First-principles data

When O_i near the a-HfO2/a-Al2O3 interface (1.9 Å deep in a-Al2O3 from interface 1, coordination 1 Al + 2 Hf (q = +2), 2 Al + 1 Hf (q = -2)) is calculated with TASK (remark: one site in one model; the defect moves or rebonds away from this site; not converged with the cell's size; its depth differs with its charge; the same calculation in HSE06 missed its lab check), the U_eff (q = -1) is -0.92 eV.